compound; space group; case; theory; remark; result
HfO2:Ba (Pca2₁, 9.38% cation-site substitution, 4.69% of O sites vacant for charge balance); -; zero stress, single Hf29Ba3O61 SQS, single domain, axis 1 ∥ long axis, axis 3 ∥ P (fluorite reference); r²SCAN+rVV10; "not checked against measurements; a more distorted form of the stress-free polar phase is lower"; "e33 -1.69 C m⁻²; e31 -1.63 C m⁻²; e32 -1.79 C m⁻²; e15 -0.22 C m⁻²; e24 0.34 C m⁻²"
oxygen vacancy (V_O) close to the interface between amorphous HfO2 and amorphous InGa3Zn2O8; -; 0.1 Å into the amorphous HfO2 from interface 2, total charge +1, reaction: H in the O vacancy → the vacancy + H on a nearby anion; DFT (r2SCAN); "one path at one site in one model; the products have a lower arrangement; not checked against measurements"; "energy of the transition state relative to the final state 0.24 eV; reaction energy, ΔE 1.19 eV"
α-AlF3(01-12) at its fivefold site; -; reaction AlI2* + F* + SiI4(g) → AlI3* + SiFI3(g) at a top Al atom (originally bonded to 5 F), 1.92 nm² cell; r²SCAN+rVV10; "not checked against measurements; a state may be metastable"; ΔE_uptake of the ligand 1.19 eV
an isolated pair of neutral Fe and In atoms; -; lowest electronic state found, relative to the separate atoms; scalar-relativistic r²SCAN; not checked against measurements; "interaction energy ΔE_int at 0.3 Å 8110.3 eV; interaction energy ΔE_int at 0.35 Å 5462.7 eV; interaction energy ΔE_int at 0.4 Å 3809.6 eV; interaction energy ΔE_int at 0.45 Å 2748.4 eV; interaction energy ΔE_int at 0.5 Å 2012.0 eV; interaction energy ΔE_int at 0.6 Å 1066.4 eV"
gaseous TiMeF2; -; name: difluoro(methyl)titanium; PBE0-D3(BJ)//ωB97X-D3(BJ); "not checked against measurements; a ground state's spin is unsure"; "electron affinity E(optimized neutral) − E(optimized anion) 0.85 eV; negative-ion vertical detachment energy 1.22 eV"
amorphous Ga-Zn oxide (Ga:Zn = 5:1); -; "Ga atom (neighbours O at 1.85, 1.92, 1.94, 2.01 and 2.02 Å; nearest metal Ga at 3.01 Å; 4.06 Å from the defect) at an O vacancy (charge +1; the missing O was bonded to 3 Ga; nearest metals Ga at 1.5 Å, Ga at 1.9 Å, Ga at 2.2 Å, Ga at 3.2 Å and Ga at 3.6 Å)"; HSE06 on r²SCAN geometries; "a learned potential made the glass; this form is never the stable one in HSE06"; "s-projected atomic spin population (PAW sphere) 0.001 electrons; p component of the local spin magnetization in the PAW sphere 0.003 electrons; local d spin magnetization in the PAW sphere 0.001 electrons"
MoBr(CO)3⁺ + Br + 2e⁻ channel in electron ionization of gaseous MoBr2(CO)3; -; -; PBE0-D3(BJ)//ωB97X-D3(BJ); "not checked against measurements; a ground state's spin is unsure"; thermochemical onset at 0 K 10.94 eV
Si2N2O; No. 36; pair made of an oxygen vacancy defect and an oxygen vacancy defect, charge -1, spin 1/2, about Cs symmetry, nucleus: Si with 3 N at 1.76 to 1.80 Å and 1 Si at 2.44 Å, 2.85 Å from the atom with the most spin, mean of 2 alike; hybrid DFT (HSE06); the isotropic part lacks core polarization; "²⁹Si HFC Axx (principal value of smallest magnitude) -1.31 MHz; ²⁹Si A-tensor principal component of second-largest magnitude -3.37 MHz; ²⁹Si principal hyperfine coupling constant of largest magnitude -26.2 MHz"
N_O in amorphous In-Ga oxide (In:Ga = 1:5); -; O site, d(O–Ga) = 1.87, 1.94 Å and d(O–In) = 2.16 Å in the pristine structure, EF = E_CBM, chemical potentials from ½N2 and ½O2; hybrid DFT (HSE06); "a learned potential made the glass; not checked against measurements, and a related check on crystals missed; one site in one model"; defect formation energy, q = -1 2.89 eV
gas-phase ion-pair formation e⁻ + Hf(NEt2)3 → Hf(NEt2)2⁺ (rearranged) + NEt2⁻ + e⁻; -; -; B2GP-PLYP-D3(BJ)//ωB97X-D3(BJ); not checked against measurements; thermochemical onset at 0 K 8.43 eV
amorphous InGaZnO4 (cooled at 270 K/ps); -; "In atom (neighbours O at 1.98, 2.06, 2.10 and 2.12 Å; nearest metal Ga at 2.95 Å; 2.35 Å from the defect) at an O vacancy (charge +2; the missing O was bonded to 1 In, 1 Ga and 1 Zn; nearest metals Zn at 2.0 Å, In at 2.3 Å, Ga at 2.5 Å, Zn at 3.1 Å and In at 3.3 Å)"; DFT (r2SCAN); "such values missed their lab check, which had only other elements; a learned potential made the glass"; "indium-115 quadrupolar coupling C_Q -405 MHz; asymmetry parameter of the nuclear quadrupole interaction 0.48"
ruthenium adatom on molybdenum (100); -; -; transition-state theory on PBEsol; "the same calculation in r2SCAN+rVV10 missed its lab check on barriers; a lower route may have been missed; a lower site may have been missed"; "adatom hop rate per path along the second-easiest diffusion direction at 25 °C 2.4e-11 s⁻¹; adatom hop rate per path along the second-easiest diffusion direction at 100 °C 9.7e-07 s⁻¹; adatom hop rate per path along the second-easiest diffusion direction at 250 °C 0.17 s⁻¹; adatom hop rate per path along the second-easiest diffusion direction at 400 °C 140 s⁻¹"
Ta at the coincidence interface of Ru(0001) with Ta-terminated WC-type TaN(0001); -; areal solute density 1/1.01 nm⁻², commensurate 16:13 surface cells, θ = 13.9°, ε(TaN) = 2.2%, 2.2%; DFT-PBEsol; "not checked against measurements; an idealized interface, with no sites tried inside the TaN"; ΔE_seg for the most stable segregation site, bulk Ru substitutional reference (negative = attractive) -0.21 eV
B(CH2)(CH3)2 + H2 abstraction channel of the gas-phase H + B(CH3)3 reaction; -; -; r²SCAN-D4//ωB97X-D3(BJ); the same calculation in ωB97M-V missed its lab check on activation energies; ΔH‡(298 K) relative to separated reactants on the doublet surface -4.3 kJ mol⁻¹
gaseous SiI2; -; name: diiodosilylene; PBE0-D3(BJ)//ωB97X-D3(BJ); -; "vertical ionization potential 8.80 eV; ionization energy (adiabatic) 8.57 eV"
6-atom Cu cluster on bare hexagonal La2O3(0001); -; most stable isomer not lying flat on the surface; r²SCAN+rVV10; -; "smallest Cu-Cu separation within the cluster 2.22 Å; nearest-neighbour distance to surface O 1.92 Å; cluster charge by Bader (QTAIM) partitioning 0.00 e; Σm_Hirshfeld over the cluster atoms (spin only) 0.0 Bohr magnetons; adhesion energy of the cluster to the support, without cluster relaxation energy (positive = attractive) 4.71 eV"